Calculations on monoclinic CsMnSe2 [C2/c] with r2SCAN+SOC yield a MAE/V of 0.26 MJ/m³ and an E_MAE of 0.21 meV per magnetic atom.

Calculations on monoclinic V(SO4)2 [C2/m] (evaluated at temperature T = 300 K) with r2SCAN+U+rVV10 yield a lattice thermal conductivity κL of 3.7 W m-1 K-1, a κ_lat without phonon-isotope scattering of 3.7 W m-1 K-1, a κL at 100 nm grain size of 3.2 W m-1 K-1, a phonon thermal diffusivity of 1.7 mm²/s and a heat-capacity-weighted relative anharmonic linewidth (% of phonon frequency) of 2.4.

Calculations on tetragonal TiVBi [I4/mmm] with r2SCAN meta-GGA (remark: The state that began with all its spins parallel has lost its moments, and lies 58 meV per spin above this order in r2SCAN+rVV10, which is far more than parallel spins do in the model. So its spins don't follow the model, and none of these values can be relied on) yield a TCW of 933 K.

Calculations on tetragonal Li2Sc2IrPdSn2 [P-4m2] with r2SCAN meta-GGA yield a size of the Ir NMR quadrupolar coupling CQ of 40.6 MHz and a frequency of the uppermost Ir NQR line of 20.3 MHz.

Calculations on free holes in quartz-type BPO4 [P3_121] with HSE06+SOC yield a highest power factor normalised by the relaxation time at 600 K of 29 ×10¹⁰ W/(m K² s).

With r2SCAN+rVV10 with HSE06 band edges, we obtain for hexagonal LaSeF(0001)/rhombohedral Bi2GeTe4(0001) (remark: this method missed its lab check) a ΔEc (LaSeF relative to Bi2GeTe4) of 0.86 eV.

With r2SCAN+SOC, we obtain for orthorhombic ordered Sn0.5Ge0.5Te [Pnma] (remark: The undoped crystal's own electrons and holes change the coefficient by 10 μV/K or more up to 10¹⁸ per cm³ at 300 K, up to 10¹⁹ at 600 K and up to 10²⁰ at 900 K, and the second set's often at heavier doping and lower temperature too. Those values, of which some even have their sign reversed, hang on the gap, and on giving electrons and holes the same relaxation time. r2SCAN usually makes a gap too narrow. HSE06 gives these bands a gap of 0.47 eV) an undoped Seebeck coefficient α at 300 K (scattering rate ∝ DOS) of -295 μV/K, an undoped Seebeck coefficient α at 600 K (scattering rate ∝ DOS) of -196 μV/K and an undoped Seebeck coefficient α at 900 K (scattering rate ∝ DOS) of -160 μV/K.

With r2SCAN+SOC, we obtain for tetragonal VPd6Al [P4/mmm] a mL(V) with spins along the c direction of 0.009 Bohr magnetons and a mL(V) with spins along the a direction of 0.009 Bohr magnetons.